Simulation summary

Compound, Space group, Case, Method, E_ads of CO (RPBE) [eV]
(10-11)-oriented Pd3AuGa4 surface, R3, slab: large, RPBE, -0.76